Calculated properties

Task: estimate the HSE result for a (001)-oriented wolframite-type FeVO4 surface in #13 (slab thickness = 7.1 Å) (remark: not the ground state).
Answer: ionization energy 7.5 eV

Task: estimate the r²SCAN result for Si incorporated on the Sb sublattice in Ca1 Sb1 Sr1 in #139 (1 out of 10).
Answer: lattice constant a 4.864 Å, lattice constant c 17.30 Å, mean distance from the doped site to its 9 nearest neighbours 3.309 Å and change in volume per atom -1.381 %

Task: estimate the SOGGA result for a (100)-oriented Pd1 Rh2 surface in #139 (slab thickness = 4.0 Å).
Answer: density of states within about 0.2 eV of the Fermi level 2.079 states/eV per atom

Task: estimate the LDA result for Si substituting for In (site 1 of 3) in In3Ga3B2As8 in Pm (1 in 6).
Answer: calculated gap between filled and empty levels 0.000 eV

Q: What does LDA give for S1 Sb3 Sc1 Se4 Te1 in #6 (remark: doubtful: the gap is so narrow that the bands may be inverted)?
A: The hole mass (harmonic mean over directions) is 0.228 m_e.

Q: What does HSE give for a (110)-oriented Ga2 Mo1 Ti3 surface in #123 (slab thickness = 11.3 Å)?
A: The calculated band gap is 0.0 eV.

Q: What does r²SCAN give for a (10-10)-oriented Pt1 Sr1 Zn1 surface in #189 (slab thickness = 6.3 Å)?
A: The surface energy is 0.9 J/m2.

Task: estimate the r²SCAN result for As1 Hf1 Sc1 in #129.
Answer: volume 20 Å³/atom